First-principles data

compound, space group, method, formation energy [eV per atom], experiment
Al4Co2Fe3W, R-3m, r²SCAN, -0.27, -
wurtzite CdS, P63mc, HSEsol, -0.76, "formation enthalpy -162 kJ/mol (α (hexagonal), 298 K)"
tetragonal TlF, P4/nmm, HSE06, -1.74, "TlF (rhomb, Pbcm): formation enthalpy -325.5 kJ/mol (298 K)"
Al6Ni11La2, R-3m, r²SCAN, -0.45, -